crystal & symmetry & case & experiment & method & remark & result \\
\hline
cubic RuSi & Pm-3m, No. 221 & - & RuSi (phase not stated): formation enthalpy -84.098 kJ/mol & r2SCAN+rVV10 on rescaled r2SCAN geometries & - & E_f -0.66 eV/atom \\
the aqueous half-reaction [SeO3(OH)]⁻ + 2 H⁺ + 2 e⁻ ⇌ [SeO2(OH)]⁻ + H2O & - & - & - & PBE0-D3(BJ)/SMD//B3LYP-D4 with no outer waters & the same calculation in ωB97M-V/SMD missed its lab check; the method's mean absolute error on like measurements is 0.38 V & standard half-cell reduction potential versus SHE 0.89 V \\
one S atom on free-standing graphene with a six-atom hole (one ring) whose 6 rim atoms are replaced by O & - & - & - & transition-state theory on HSE06-D3(BJ) on r2SCAN+rVV10 geometries & not checked against measurements; assumes that the spin changes freely; rough, by a factor of ten or more; no tunnelling & base-10 logarithm of the through-sheet barrier-crossing rate in s⁻¹ (from the landing position, 25 °C) -18.7; base-10 logarithm of the through-sheet barrier-crossing rate in s⁻¹ (from the landing position, 400 °C) -0.8 \\
pair of neutral Si and Nb atoms in vacuum & - & lowest electronic state found, the interaction energy over the bare nuclei's repulsion & - & scalar-relativistic r2SCAN & not checked against measurements & φ(r = 0.2 Å) 0.255; φ(r = 0.25 Å) 0.196; φ(r = 0.3 Å) 0.153; φ(r = 0.35 Å) 0.123; φ(r = 0.4 Å) 0.102; φ(r = 0.45 Å) 0.0836 \\
dissociation of adsorbed CH2OH into adsorbed CH2 and OH on the Si-terminated Mo5Si3(110) surface & - & - & - & rev-vdW-DF2 & not checked against measurements & ΔE_rxn (species adsorbed separately) -1.26 eV \\
InGaZnO4 in the amorphous phase & - & O atom (bonded to 1 In, 1 Ga and 1 Zn; 1.78 Å from the defect) at interstitial H (charge +1; as a hydroxyl; nearest metals Zn at 2.3 Å, Ga at 2.4 Å, Zn at 2.8 Å, In at 3.0 Å and Ga at 3.1 Å) & - & r²SCAN & such values missed their lab check; a learned potential made the glass; the structure isn't a minimum in HSE06; includes a lasting rearrangement of the glass & ¹⁷O QCC (C_Q) 3.02 MHz; η (EFG) 0.09 \\
Cl2 adsorbed on AlN(0001) with NH2 on 3/4 of the top Al atoms and NH3 on the remaining 1/4 & - & coverage 1.00 per nm², intact & - & r2SCAN+rVV10 & the slab has an unscreened polarization field & deformation energy of the surface 0.28 eV; E(adsorbate in adsorbed geometry) − E(relaxed free adsorbate) 0.24 eV; interaction term of the adsorption energy, with adsorbate and surface in their deformed geometries -1.12 eV; non-local dispersion part of the adsorption energy -0.16 eV; adsorption ΔZPE 0.02 eV; highest harmonic wavenumber of the adsorbate 353 1/cm \\
wet-chemical oxidation of the Si-H bond in SiHF2-H with aqueous PAA (peracetic acid) & - & 3 further explicit waters, etchant at 1 mol/L, multistep oxidation & - & r2SCAN-D4/SMD//B3LYP-D4 & this method missed its lab check & largest free energy barrier at 25 °C measured from the reactants or any preceding minimum 25.1 kJ/mol; log10 of the pseudo-first-order Eyring rate constant per bond in s⁻¹ at 25 °C and 1 mol/L etchant 8.4 \\